First-principles data

Within ωB97X-D3(BJ), gaseous CrCp(CO)2(NO)⁻ (doublet, anion of: dicarbonyl(cyclopentadienyl)(nitrosyl)chromium) is found to have a Hirshfeld charge on Cr of 0.27 e, a Hirshfeld charge of the cyclopentadienyl ligand of -0.36 e, a Hirshfeld fragment charge of each CO ligand of -0.27 e, a Hirshfeld fragment charge, NO of -0.39 e, a Hirshfeld spin population ρ_spin(Cr) of -0.21 and a Cp spin population (Hirshfeld) of 0.04.
Within ωB97X-D3(BJ), gaseous Cr(C2H4)(CO)4⁺ (quartet, cation of: tetracarbonyl(ethylene)chromium) (remark: a ground state's spin is unsure) is found to have a Hirshfeld charge on Cr of 0.34 e, a Hirshfeld charge on the C2H4 ligand of 0.23 e, a Hirshfeld fragment charge of each CO ligand of 0.11 e, a Hirshfeld spin population ρ_spin(Cr) of 2.69, a spin population on the ethene ligand (Hirshfeld) of 0.10 and a ρ_spin per CO ligand (Hirshfeld) of 0.04.